First-principles data

According to LDA on rescaled PBEsol geometries, the type A step (close-packed edge, {100}-type riser) between (111) terraces of cobalt disilicide (fluorite structure, unreconstructed, terraces terminated by a complete Si-Co-Si trilayer, single-layer step, from vicinal (223) with terrace width 15.2 Å, third most stable edge termination in PBEsol at mid-range chemical potentials, lowest-coordinated atom 4-fold Co, Si deficit of 1 per period relative to bulk plus terraces) (remark: such dipoles came out smaller than the few measured ones) has a step dipole moment per repeat unit (positive when it reduces the work function) of 0.528 D.
At the r²SCAN+rVV10 on rescaled PBEsol geometries level, the alternating A- and B-type close-packed steps on the (0001) surface of titanium in P6_3/mmc (vicinal (01-14), 5.0 Å terraces, step height 1 ML, no reconstruction, avg. of 2 alternating steps) (remark: such dipoles came out smaller than the few measured ones) shows a step dipole moment per repeat unit (positive when it reduces the work function) of 0.375 D.
At the LDA on rescaled PBEsol geometries level, the loosely packed step along the [11-2] direction on the (111) facet of copper in Fm-3m (non-reconstructed (465) vicinal slab, 1 ML step height, 12.6 Å terrace width) (remark: such dipoles came out smaller than the few measured ones) shows a step dipole moment per repeat unit (positive when it reduces the work function) of 0.263 D.
At the LDA on rescaled PBEsol geometries level, the ledge along [3-31] on the (110)-oriented surface of molybdenum disilicide (C11b structure, unreconstructed, one layer high, from the vicinal (2 1 -3) surface with terraces 3.4 Å wide) (remark: such dipoles came out smaller than the few measured ones) shows a step dipole moment per repeat unit (positive when it reduces the work function) of 0.009 D.
According to r²SCAN+rVV10 on rescaled PBEsol geometries, the close-packed B-type step (triangular microfacet) on the (111) surface of nickel disilicide (cubic fluorite, unreconstructed, terrace termination: full Si-Ni-Si layer, step height: one layer, vicinal plane: (553), terrace width: 14.3 Å, edge: lowest in PBEsol energy at midpoint μ, least coordinated edge atom: Ni (CN 6), edge composition: stoichiometric) (remark: rough, as it depends on the slab's thickness; such dipoles came out smaller than the few measured ones) has a step dipole moment per repeat unit (positive when it reduces the work function) of -0.129 D.
At the LDA on rescaled PBEsol geometries level, the type A step (close-packed edge, {100}-type riser) between (111) terraces of aluminum in Fm-3m (non-reconstructed (223) vicinal slab, 1 ML step height, 11.5 Å terrace width) (remark: such dipoles came out smaller than the few measured ones) shows a step dipole moment per repeat unit (positive when it reduces the work function) of -0.063 D.
At the LDA on rescaled PBEsol geometries level, the loosely packed step along the [11-2] direction on the (111) facet of scandium trialuminide (L12 structure, unreconstructed, one layer high, from the vicinal (243) surface with terraces 8.6 Å wide, lowest-energy edge termination in PBEsol at midway chemical potentials, whose least coordinated atom is Sc with 6 neighbours, with 0.33 more Sc atoms per period than the crystal and its terraces would have) (remark: such dipoles came out smaller than the few measured ones) shows a step dipole moment per repeat unit (positive when it reduces the work function) of 1.354 D.
At the DFT (PBEsol) level, the step edge parallel to [1-210] (vicinal tilt toward (10-10)) between (10-11) terraces of ruthenium in P6_3/mmc (monolayer-high step on the unreconstructed (20-21) vicinal surface, 8.5 Å wide terraces with closely spaced top two planes, edge termination second lowest in PBEsol energy, with 6-fold coordinated Ru as its least coordinated atom) (remark: such dipoles came out smaller than the few measured ones) shows a step dipole moment per repeat unit (positive when it reduces the work function) of 0.287 D.
According to DFT (PBEsol), the ledge along [1-11] on the (110)-oriented surface of ruthenium aluminide in Pm-3m (non-reconstructed (6 5 -1) vicinal slab, 1 ML step height, 13.4 Å terrace width) (remark: such dipoles came out smaller than the few measured ones) has a step dipole moment per repeat unit (positive when it reduces the work function) of 0.084 D.
At the RPBE on rescaled PBEsol geometries level, the step along [010] on the Al-ended (100) surface of NiAl in Pm-3m (unreconstructed, one layer high, from the vicinal (201) surface with terraces 5.7 Å wide, lowest-energy edge termination in PBEsol at midway chemical potentials, whose least coordinated atom is Al with 8 neighbours, with 0.5 fewer Al atoms per period than the crystal and its terraces would have) (remark: such dipoles came out smaller than the few measured ones) shows a step dipole moment per repeat unit (positive when it reduces the work function) of -0.165 D.
According to LDA on rescaled PBEsol geometries, the ledge along [1-11] on the (110)-oriented surface of molybdenum in Im-3m (non-reconstructed (4 3 -1) vicinal slab, 1 ML step height, 8.9 Å terrace width) (remark: such dipoles came out smaller than the few measured ones) has a step dipole moment per repeat unit (positive when it reduces the work function) of 0.154 D.
According to LDA on rescaled PBEsol geometries, the ledge along [001] on the (110)-oriented surface of tungsten in Im-3m (non-reconstructed (310) vicinal slab, 1 ML step height, 4.5 Å terrace width) (remark: such dipoles came out smaller than the few measured ones) has a step dipole moment per repeat unit (positive when it reduces the work function) of 0.286 D.
According to RPBE on rescaled PBEsol geometries, an open step edge running parallel to [11-2] on N-terminated (111) terraces of titanium nitride in Fm-3m (unreconstructed, one layer high, from the vicinal (375) surface with terraces 7.4 Å wide, second lowest-energy edge termination in PBEsol at midway chemical potentials, whose least coordinated atom is N with 2 neighbours, stoichiometric) (remark: such dipoles came out smaller than the few measured ones) has a step dipole moment per repeat unit (positive when it reduces the work function) of 0.769 D.
According to RPBE on rescaled PBEsol geometries, the ledge along [001] on the (110)-oriented surface of tungsten disilicide (C11b structure, unreconstructed, one layer high, from the vicinal (530) surface with terraces 9.1 Å wide) (remark: such dipoles came out smaller than the few measured ones) has a step dipole moment per repeat unit (positive when it reduces the work function) of -0.527 D.